First-principles data

compound & space group & system & method & remark & result \\
\hline
orthorhombic SBT & Cmc2_1 & interstitial H (H_i) & hybrid DFT (HSE06) & - & (+/0) CTL above the VBM 3.77 eV; (+/0) CTL below the CBM 0.00 eV \\
BaZn2(PO4)2 & P2_1/c & substitutional N on the O site (N_O), Wyckoff 4e, x = 0.23, y = 0.08, z = 0.8 & hybrid DFT (HSE06) & - & (+/0) CTL above the VBM 0.97 eV; (+/0) CTL below the CBM 5.14 eV; (0/-) CTL above the VBM 2.85 eV; (0/-) CTL below the CBM 3.26 eV \\
tetragonal stannous oxide & - & H–Y complex (H_i–Y_Sn) & hybrid DFT (HSE06) & at or just beyond a band edge in HSE06 & (2+/0) CTL above the VBM -0.05 eV; (2+/0) CTL below the CBM 0.67 eV \\
beta-tungsten disilicide & - & substitutional In on the Si site (In_Si) & r²SCAN with HSE06 band edges & - & (0/-) CTL above the VBM 0.00 eV; (0/-) CTL below the CBM 0.44 eV \\
CdZn7Se8 & F-43m & interstitial H & hybrid DFT (HSE06) & - & (+/-) CTL above the VBM 1.66 eV; (+/-) CTL below the CBM 0.56 eV \\
zinc-blende InP & F-43m & Ce on In's site & r²SCAN+rVV10 with HSE06 band edges & - & (+/0) CTL above the VBM 0.25 eV; (+/0) CTL below the CBM 1.16 eV \\
Ba2AlNbO6 (barium aluminum niobate) & Fm-3m & native O interstitial (O_i) & hybrid DFT (HSE06) & - & (2+/+) CTL above the VBM 0.49 eV; (2+/+) CTL below the CBM 3.99 eV; (+/0) CTL above the VBM 0.80 eV; (+/0) CTL below the CBM 3.69 eV; (0/2-) CTL above the VBM 3.55 eV; (0/2-) CTL below the CBM 0.93 eV \\
Cd2BeO3 & Cmc2_1 & substitutional Y on the Cd site (Y_Cd) & hybrid DFT (HSE06) & further charges may be stable & (+/0) CTL above the VBM 2.12 eV; (+/0) CTL below the CBM 0.03 eV \\
NASICON-type BaZr4(PO4)6 & - & substitutional Tm on the Ba site (Tm_Ba) & r²SCAN with HSE06 band edges & 4f levels left out & (+/0) CTL above the VBM 5.38 eV; (+/0) CTL below the CBM 1.05 eV; (0/-) CTL above the VBM 5.91 eV; (0/-) CTL below the CBM 0.52 eV \\
Ag2TeS3 & Cc & Cl on S's site, site 4a at 0.26 0.46 0.68 & DD-RSH-CAM & - & (+/0) CTL above the VBM 1.34 eV; (+/0) CTL below the CBM 1.24 eV; (0/-) CTL above the VBM 1.45 eV; (0/-) CTL below the CBM 1.14 eV \\
Sr2ZnWO6 & P21/c & F on O's site, site 4e at 0.31 0.24 0.03 & r²SCAN with HSE06 band edges & further charges may be stable; The perfect crystal gains by a distortion that a defect or a carrier set off in another calculation, so it is probably unstable at 0 K, and these numbers are for the undistorted form & (+/0) CTL above the VBM 3.60 eV; (+/0) CTL below the CBM 0.98 eV \\
CdZn3Te4 & P-43m & Li on Cd's site & hybrid DFT (HSE06) & - & (0/-) CTL above the VBM 0.08 eV; (0/-) CTL below the CBM 1.96 eV \\
wurtzite aluminum nitride & P6_3mc & Zr–Ca complex (Zr_Al–Ca_Al) & PBE0 & at or just beyond a band edge in HSE06 & (-/2-) CTL above the VBM 6.00 eV; (-/2-) CTL below the CBM 0.32 eV \\
Ca5MgTe6 & C2/m & substitutional Li on the Mg site (Li_Mg) & r²SCAN+rVV10 with HSE06 band edges & - & (0/-) CTL above the VBM 0.04 eV; (0/-) CTL below the CBM 2.34 eV \\
Ba4TiSb4 & P4_2/nmc & substitutional Te on the Sb site (Te_Sb) & hybrid DFT (HSE06) & - & (+/0) CTL above the VBM 0.68 eV; (+/0) CTL below the CBM 0.41 eV \\
Ba2LaTaO6 & C2/m & substitutional Cr on the Ta site (Cr_Ta) & hybrid DFT (HSE06) & - & (+/0) CTL above the VBM 0.77 eV; (+/0) CTL below the CBM 4.32 eV; (0/-) CTL above the VBM 1.48 eV; (0/-) CTL below the CBM 3.62 eV; (-/2-) CTL above the VBM 2.30 eV; (-/2-) CTL below the CBM 2.79 eV \\
AgIn5Se8 & P-42m & In on Ag's site & hybrid DFT (HSE06) & further charges may be stable & (2+/+) CTL above the VBM 1.12 eV; (2+/+) CTL below the CBM 0.06 eV; (+/0) CTL above the VBM 1.17 eV; (+/0) CTL below the CBM 0.02 eV \\
Mg2GeO4 (magnesium orthogermanate) & Imma & native O interstitial (O_i) & hybrid DFT (HSE06) & - & (+/0) CTL above the VBM 1.16 eV; (+/0) CTL below the CBM 3.77 eV; (0/2-) CTL above the VBM 3.30 eV; (0/2-) CTL below the CBM 1.63 eV \\
4H-silicon carbide & P6_3mc & substitutional Li on the C site (Li_C), on the 2a site, fractional coordinates 0, 0, 0.19 & DD-RSH-CAM & further charges may be stable & (3+/2+) CTL above the VBM 1.49 eV; (3+/2+) CTL below the CBM 1.87 eV; (2+/+) CTL above the VBM 1.63 eV; (2+/+) CTL below the CBM 1.73 eV; (+/0) CTL above the VBM 2.19 eV; (+/0) CTL below the CBM 1.17 eV \\
zinc-blende GaAs & F-43m & As on Ga's site next to C on As's site & DFT (r2SCAN) & - & (+/0) CTL above the VBM 0.45 eV; (0/-) CTL above the VBM 0.80 eV \\
ZnAu2F8 & P21/c & Cl on F's site, site 4e at 0.44 0.7 0.28 & r²SCAN with HSE06 band edges & - & (+/0) CTL above the VBM 1.06 eV; (+/0) CTL below the CBM 2.86 eV \\
sulvanite-type Cu3TaS4 & P-43m & W on Ta's site & hybrid DFT (HSE06) & - & (+/0) CTL above the VBM 1.67 eV; (+/0) CTL below the CBM 1.25 eV; (0/-) CTL above the VBM 2.65 eV; (0/-) CTL below the CBM 0.27 eV \\
podlesnoite (BaCa2(CO3)2F2) & - & F on the O site (F_O), Wyckoff site 16h, x = 0.2, y = 0.16, z = 0.13 & hybrid DFT (HSE06) & - & (+/-) CTL above the VBM 3.67 eV; (+/-) CTL below the CBM 3.11 eV \\
zircon-type hafnium orthosilicate & - & Ti–Si complex (Ti_Hf–Si_Hf) & hybrid DFT (HSE06) & - & (+/0) CTL above the VBM 0.69 eV; (+/0) CTL below the CBM 6.55 eV; (0/-) CTL above the VBM 3.64 eV; (0/-) CTL below the CBM 3.60 eV; (-/2-) CTL above the VBM 5.48 eV; (-/2-) CTL below the CBM 1.76 eV \\